* HfSc7As4 (I-42m, no. 121): DFT-PBEsol (remark: doubtful) density of states within about 0.4 eV of the Fermi level 0.764 states/eV per atom, energy of mixing from Sc2As and Hf2As in the P4/nmm structure -0.115 meV/atom
* Ta2NbWS8 (P3m1, no. 156), antimony replacing tantalum (SbTa) (site 2 of 2), 1/6 substitution: r²SCAN+rVV10 density of states within about 0.4 eV of the Fermi level 0.457 states/eV per atom
* Ti4IrAu (P4/mmm, no. 123), copper replacing iridium (CuIr), 1/4 substitution: DFT-PBEsol density of states within about 0.4 eV of the Fermi level 0.636 states/eV per atom
* Ti2InN (P6_3/mmc, no. 194), bromine replacing nitrogen (BrN), 1/8 substitution: DFT-r2SCAN density of states within about 0.4 eV of the Fermi level 0.575 states/eV per atom
* YSi2 (P6/mmm), Re substituting for Y, 25% Re: DFT-HSE06 density of states within about 0.4 eV of the Fermi level 0.298 states/eV per atom
* Pd8Zn2P (P4/mmm, no. 123), mercury replacing zinc (HgZn), 1/8 substitution: r²SCAN+D3(BJ) density of states within about 0.4 eV of the Fermi level 0.610 states/eV per atom
* rock-salt scandium phosphide (Fm-3m, no. 225), tellurium replacing phosphorus (TeP), 1/27 substitution: DFT (LDA) density of states within about 0.4 eV of the Fermi level 0.156 states/eV per atom
* Mo2AsP (P-6m2): r²SCAN+D3(BJ)-ATM density of states within about 0.4 eV of the Fermi level 0.413 states/eV per atom
* Fe2RhPd (P4/mmm, no. 123), neutral vacant palladium site (VPd), supercell size: 32 atoms: DFT-HSE06 (remark: doubtful: the cells may be in different spin or electronic states, so their differences needn't come from the stated change) density of states within about 0.4 eV of the Fermi level 0.377 states/eV per atom, net spin moment of the cell 0.001 μB
* Mg4Ag3Sn (R-3m, no. 166), neutral vacant tin site (VSn), supercell size: 32 atoms: DFT (LDA) density of states within about 0.4 eV of the Fermi level 0.297 states/eV per atom
* Hf2TiPt9 (P4/mmm, no. 123): DFT-r2SCAN density of states within about 0.4 eV of the Fermi level 0.378 states/eV per atom
* SrMg2Sn2 (P4/nmm): DFT-HSE06 density of states within about 0.4 eV of the Fermi level 0.188 states/eV per atom
* TiTaW4 (Cmmm, no. 65), scandium replacing titanium (ScTi), 1/6 substitution: r²SCAN+D3(BJ) density of states within about 0.4 eV of the Fermi level 0.696 states/eV per atom
* Ca5GaGe2 (I4/mcm, no. 140): rVV10 (remark: doubtful: the average over energy may be far from the value at the Fermi level itself, and can even change the other way) density of states within about 0.4 eV of the Fermi level 0.663 states/eV per atom
* TiPd2Zn (I4/mmm, no. 139), cadmium replacing zinc (CdZn), 11.1% Cd doping: DFT-PBEsol (remark: doubtful: the average over energy may be far from the value at the Fermi level itself, and can even change the other way) density of states within about 0.4 eV of the Fermi level 0.716 states/eV per atom
* Au5Cu (P-62m, no. 189), neutral oxygen at an interstitial site (O_i), supercell size: 36 atoms: HSEsol (remark: doubtful) density of states within about 0.4 eV of the Fermi level 0.277 states/eV per atom
* Ti2In5 (P4/mbm, no. 127): optB88-vdW density of states within about 0.4 eV of the Fermi level 0.688 states/eV per atom
* UNi2Al3 (Cmmm), neutral Al vacancy (site 2 of 2), 36-atom cell: DFT-PBEsol density of states within about 0.4 eV of the Fermi level 1.191 states/eV per atom, net spin moment of the cell 0.000 μB, largest spin moment on one atom 1.536 μB
* Ru5Co7 (P3m1), Mn substituting for Co (site 1 of 7), 14.3% Mn: TPSS density of states within about 0.4 eV of the Fermi level 1.074 states/eV per atom, spin polarisation near the Fermi level -23.81 %, net spin moment of the cell 12.37 μB, largest spin moment on one atom 3.288 μB
* Nb14WRh (Cmmm, no. 65), neutral tungsten on the niobium site (WNb) (site 4 of 6), supercell size: 32 atoms: DFT-PBEsol density of states within about 0.4 eV of the Fermi level 1.016 states/eV per atom
* Sc8C2N3 (C2/m, no. 12), phosphorus replacing carbon (PC), 1/4 substitution: DFT-PBEsol density of states within about 0.4 eV of the Fermi level 0.566 states/eV per atom
* W2N3 (P63/mmc), Nb substituting for W, 1 in 16: optB88-vdW density of states within about 0.4 eV of the Fermi level 0.395 states/eV per atom
* Ba3Zn2Sn2Pb2 (Cm, no. 8): DFT-r2SCAN density of states within about 0.4 eV of the Fermi level 0.280 states/eV per atom, energy of mixing from Ba3Zn2Sn4 and Ba3Zn2Pb4 in the C2/m structure 5.741 meV/atom
* Rb2NbF6 (P-3m1, no. 164), oxygen replacing fluorine (OF), 1/18 substitution: DFT-r2SCAN (remark: doubtful: the cells may differ in a second way, such as a distortion that only some of them made, so their differences needn't come from the stated change) density of states within about 0.4 eV of the Fermi level 0.023 states/eV per atom
* Ti9Sc2Al25 (C2), far pair: DFT-HSE06 density of states within about 0.4 eV of the Fermi level 0.417 states/eV per atom
* La2CuGa4Al3 (P-4m2, no. 115), neutral vacant lanthanum site (VLa), supercell size: 30 atoms: N12 (remark: doubtful: the average over energy may be far from the value at the Fermi level itself, and can even change the other way) density of states within about 0.4 eV of the Fermi level 0.357 states/eV per atom
* Ag6Au2Al (Immm, no. 71): DFT-r2SCAN density of states within about 0.4 eV of the Fermi level 0.264 states/eV per atom, energy of mixing from Ag8Al and Au8Al in the I4/mmm structure -41.98 meV/atom
* Ta2Pt (I4/mcm, no. 140): DFT-r2SCAN density of states within about 0.4 eV of the Fermi level 0.677 states/eV per atom, shear modulus (Hill average) 113.2 GPa, Young's modulus (Hill average) 295.3 GPa, elastic constant C11 393.8 GPa, elastic constant C12 211.5 GPa, elastic constant C13 134.7 GPa
* Zn2Ga2Al3 (P-1, no. 2), neutral vacant gallium site (VGa), supercell size: 28 atoms: DFT-PBEsol density of states within about 0.4 eV of the Fermi level 0.376 states/eV per atom
* ZrW2Cr3N6 (P312): MS-PBEl density of states within about 0.4 eV of the Fermi level 0.382 states/eV per atom, spin polarisation near the Fermi level 28.19 %, largest spin moment on one atom 2.481 μB
* Zr3Ti3Sn2Si (P-62m, no. 189): DFT-HSE06 density of states within about 0.4 eV of the Fermi level 0.334 states/eV per atom
* BaIrGa6 (P4/mmm), neutral Ga vacancy (next to 5 Ga), 32-atom cell: DFT-PBEsol density of states within about 0.4 eV of the Fermi level 0.441 states/eV per atom